Compound & Symmetry & System & Functional & Remark & Result \\
\hline
gaseous MgMeCl & - & name: chloro(methyl)magnesium & binary-encounter-Bethe (BEB) theory on G0W0 levels//ωB97X-D3(BJ) & not checked against measurements & total electron-impact ionization cross section at 12 eV 0.450 Å²; total electron-impact ionization cross section at 15 eV 2.01 Å²; total electron-impact ionization cross section at 20 eV 4.55 Å²; total electron-impact ionization cross section at 30 eV 7.63 Å²; total electron-impact ionization cross section at 50 eV 9.67 Å²; total electron-impact ionization cross section at 70 eV 9.80 Å² \\
reaction Ru(CH2CHCHCH2)(PhEt)* → Ru(CH2CHCHCH)(PhEt)* + H* on Ru(0001) & - & PhEt: ethylbenzene & rev-vdW-DF2 & this method missed its lab check; a bond is so stretched that an adsorbate may be little more than its pieces & transition-state energy relative to the adsorbed reactant 0.45 eV \\
amorphous In-Ga oxide (In:Ga = 2:1) & - & O atom (bonded to 1 In and 2 Ga; 2.88 Å from the defect) at an O vacancy (charge 0; the missing O was bonded to 2 In and 2 Ga; nearest metals In at 1.7 Å, Ga at 1.7 Å, In at 2.1 Å, Ga at 2.9 Å and Ga at 3.6 Å) & LAK on r²SCAN geometries & such values missed their lab check; a learned potential made the glass; includes a lasting rearrangement of the glass & ¹⁷O NMR quadrupolar coupling parameter C_Q 4.70 MHz \\
titanium silicide TiSi$_{2}$ & Fddd & rhodium atoms randomly occupying titanium lattice sites, 11.9 defects per 100 lattice sites, i.e. 36% of the Ti sublattice & r²SCAN on PBEsol geometries & - & approximate relative contribution of titanium to the PDOS at E$_{F}$ 52 %; approximate relative contribution of silicon to the PDOS at E$_{F}$ 22 %; approximate relative contribution of rhodium to the PDOS at E$_{F}$ 26 % \\
titanium aluminum carbide Ti$_{2}$AlC & P6$_{3}$/mmc & W$_\text{Ti}$ defect & PBEsol on r²SCAN geometries & not checked against measurements & solution energy of W relative to bulk W and bulk Ti 0.60 eV \\
alpha-quartz SiO$_{2}$ & P3$_{2}$21 & P$_\text{Si}$-Sn$_\text{Si}$ associate, net magnetization 0 μB (q = +1), 1 μB (q = 0) & HSE06 hybrid DFT & - & charge-state transition level (+/0) referenced to the VBM 4.89 eV; charge-state transition level (+/0) under the CBM 2.94 eV \\
indium aluminum phosphide InAlP$_{2}$ & P$\bar{4}$m2 & Nb$_\text{Al}$ defect & DD-RSH-CAM & less sure for a partly filled d or f shell & charge-state transition level (+/0) referenced to the VBM 0.83 eV; charge-state transition level (+/0) under the CBM 1.55 eV; charge-state transition level (0/-) referenced to the VBM 2.17 eV; charge-state transition level (0/-) under the CBM 0.21 eV \\
thermal MoSi$_{2}$ ALD cycle MoCl$_{4}$/purge/SiH$_{4}$/purge on Si-terminated hex-MoSi$_{2}$(10$\bar{1}$1) & - & doses: 10 Pa for 2 s then 100 Pa for 10 s, with 5 s purges & a mean-field microkinetic model on rev-vdW-DF2 (worse than guessing on published processes) & this model missed its lab check; some by-products' volatility is assumed; saturation is unsure, as dense layers rebuild the surface; the precursor may go on decomposing, so the real window may end far lower; the film may be impure; a dose's limit may be the assumed depth at some temperatures & low-temperature edge of the ALD window for temperatures scanned from 50 to 400 °C 175 °C; upper bound of the ALD temperature window, 50–400 °C scan 400 °C \\
lone Zn ad-atom on Zr(0001) & - & - & r²SCAN+rVV10 & this method missed its lab check on metal adatoms; the slab's magnetism may be an artefact & adsorption energy relative to the free atom (negative = bound) -1.854 eV \\
amorphous ternary oxide containing indium and zinc in a mole ratio of 1 to 1 & - & In atom (bonded to 6 O; 3.69 Å from the defect) at interstitial H (charge -1; as a hydroxyl; nearest metals In at 2.6 Å, In at 2.7 Å, In at 3.2 Å, In at 3.2 Å and In at 3.4 Å) & LAK on r²SCAN geometries & such values missed their lab check, which had only other elements; a learned potential made the glass; it may ionize in a larger cell; metals trap two of the electrons, and in HSE06 such forms are almost never as stable as charge +1 & ¹¹⁵In NMR quadrupolar coupling parameter C_Q -202 MHz \\
the gas-phase ligand exchange Ir(cod)Cp + Al(CH3)3 → Ir(CH3)(cod) + Al(CH3)2Cp & - & cod: 1,5-cyclooctadiene & r²SCAN-D4//ωB97X-D3(BJ) & not checked against measurements & enthalpy change of the reaction at 298 K 157.4 kJ mol⁻¹ \\
transition state of the gas-phase protolysis Ni(CH2CHCH2)Cp + HBr → NiCpBr + CH3CHCH2 & - & S = 0 pathway & ωB97X-D3(BJ) & - & length of the breaking Ni–C bond 1.93 Å; Mayer bond order of the breaking Ni–C bond 1.70; length of the breaking H–Br bond 1.98 Å; Mayer bond order of the breaking H–Br bond 0.40; length of the developing nickel–bromine bond 3.49 Å; Mayer's bond order for the nascent nickel-bromine bond 0.08 \\
wurtzite AlN & - & Mg$_\text{Al}$-H$_\text{i}$ associate, overall spin moment 0 μB when the defect charge is 0, 1 μB when it is -1, metastable arrangement when it is -1 & HSE06 hybrid DFT & one charge is never the lowest (negative U) & charge-state transition level (0/-) referenced to the VBM 5.14 eV; charge-state transition level (0/-) under the CBM 0.45 eV \\
an N dangling bond (backed by three Ga) near the interface of Si3N4 on the polar faces of GaN & - & 1.0 Å into the GaN from interface 2, the N face, (000-1), of GaN against Si3N4, total charge 0, reaction: N• + H2 → N-H + H & HISS & one path at one site in one model; the dangling bond's spin starts on another atom; not checked against measurements & reaction energy at infinite separation of reactants and products 0.15 eV \\
palladium cluster (n = 4) on a bare TaN(100) substrate in the distorted cubic phase & - & most stable structure located, not reacted with the substrate & DFT (PBEsol) & the same calculation in r2SCAN+rVV10 missed its lab check; a soft, vacancy-free slab, unlike the real crystal & island binding energy per atom with respect to well-separated adatoms (> 0 if bound) 0.49 eV; E_(N−1) + E$_{1}$ − E$_{N}$ (adsorbed clusters and isolated adatom) 0.87 eV; excess energy per atom relative to the bulk metal 0.60 eV; binding energy per atom relative to free atoms (positive = bound) 3.84 eV; fragmentation energy into adsorbed clusters of 2 and 2 atoms 0.99 eV \\
adsorbate-free Co (0001) facet & - & surface Co atom (bonded to 9 Co, and to O of the adsorbate; 0.1 Å above the adsorbate-free surface's top heavy atom; one of 2 alike) beside intact adsorbed butanal, surface coverage 1.19 nm⁻² & RPBE ΔSCF on r²SCAN+rVV10 geometries & its lab check passed, but had no case like this; about the mean of a spin-split line & ΔE$_{B}$(Co 2p3/2) relative to the substrate line -0.14 eV \\
Si$_{3}$N$_{4}$ & P31c & α-Si$_{3}$N$_{4}$-type, tension along [10$\bar{1}$0] under uniaxial stress & HSE06 on r²SCAN geometries & on a coarse k-mesh that may miss the band edges & E$_{g}$ at σ$_{max}$(r2SCAN) 2.80 eV \\
NiCl2(10-14) & - & ligand transfer Cl* + HBr → Br* + HCl, which hands Br to a top Ni atom (originally bonded to 5 Cl), 1.44 nm² cell & r²SCAN+rVV10 & the saddle may be that of another motion & atomic charge of the reacting Ni atom at the transition state from Bader analysis 1.05 e; atomic charge of the reacting Cl atom at the transition state from Bader analysis -0.32 e; atomic charge of the reacting H atom at the transition state from Bader analysis 0.38 e; atomic charge of the reacting Br atom at the transition state from Bader analysis -0.55 e \\
bare TiN(100) & - & Ga atom (in ClGa; bonded to Cl) of reacted GaCl3 (split into ClGa (on Ti) and 2 × Cl (on Ti)), coverage 0.86 per nm² & PBEsol ΔSCF on r²SCAN+rVV10 geometries & its lab check passed, but had no case like this; its calibration, in a metal, may not carry over; other products may be lower & Ga 2p3/2 binding energy (referenced to the Fermi level, calibrated to one measured line) 1117.71 eV \\
AlAs & F-43m & recoiling Al atom, bonded to 4 As, 144-atom cell at 0 K, kicked along [0.27 -0.77 1], 48° from pointing at a bonded neighbour, on a line that passes 1.0 Å from the Al atom 3.9 Å ahead, one trajectory after a recoil of 10.9 eV & r²SCAN molecular dynamics & - & E$_{pot}$(t = 405.04 fs) − E$_{pot}$(perfect crystal) 7.38 eV \\
A-type La$_{2}$O$_{3}$ & - & Cu$_\text{La}$ defect, charge -1, spin 1/2, about Cs symmetry, nucleus: La with 7 O at 2.34 to 2.94 Å, 5.01 Å from the atom with the most spin & r²SCAN on HSE06 geometries & - & ∫(ρ↑ − ρ↓) dV over the atom's Voronoi cell 0.004 electrons \\
w-ZnO with 8.33% S on the anion sublattice & - & zero stress, Zn$_{48}$O$_{44}$S$_{4}$ supercell, homogeneous polarization switching via the layered hexagonal phase & DFT (PBEsol) & the same calculation in r2SCAN+rVV10 missed its lab check; real films switch at far lower fields & ideal coercive field from the steepest point of the switching energy profile, forward 22.7 MV/cm; intrinsic E$_{c}$ from the steepest slope of the path (backward) 22.7 MV/cm \\
orthorhombic (Pca2_1) Hf$_{0.5}$Zr$_{0.5}$O$_{2}$(001) ferroelectric capacitor with Ti-terminated TiN(111) electrodes at zero bias & - & 8 cation planes thick, ordered alloy, rock-salt TiN strained to fit the film, abrupt single-domain model, polarization counted from cubic fluorite, polarized from bottom to top, with one O vacancy between cation planes 5 and 6 from the bottom, on a site that is threefold in the bulk, one per 79 Å², neutral cell, planes counted from the interface that the polarization points away from & r²SCAN+rVV10 & not checked against measurements; the film became distorted at an interface & average atoms-in-molecules (AIM) charge per cation in cation layer 7 2.54 e; average atoms-in-molecules (AIM) charge per cation in cation layer 8 1.96 e \\
a-In–Ga–Zn–O with cation ratio In:Ga:Zn = 2:1:2 & - & O atom (neighbours Ga at 1.96 Å (which has 3 O), Ga at 2.06 Å (5 O), In at 2.16 Å (5 O), Zn at 2.16 Å (5 O); 4.1 Å from the defect) at an O vacancy holding one H (charge 0; as H on metal; the missing O was bonded to 2 Ga and 1 Zn; nearest metals Ga at 1.7 Å, Zn at 1.9 Å, Ga at 2.3 Å, Zn at 3.0 Å and In at 3.4 Å) & HSE06 on r²SCAN geometries & not checked against measurements; a learned potential made the glass; it may ionize in a larger cell; this form is never the stable one in HSE06 & ¹⁷O isotropic hyperfine coupling constant -77.8 MHz; smallest-magnitude ¹⁷O A-tensor principal component -67.5 MHz; intermediate-magnitude principal value of the ¹⁷O hyperfine tensor -68.5 MHz; ¹⁷O hyperfine principal value (largest in magnitude) -97.2 MHz \\